Computed values

| formula | symmetry | case | functional | remark | spin polarisation of the electronic states near the Fermi level [%] |
|---|---|---|---|---|---|
| VAu8 | I4/mmm | (001) surface, 4.0 Å film | DFT-HSE06 | not the ground state; doubtful | -34.59 |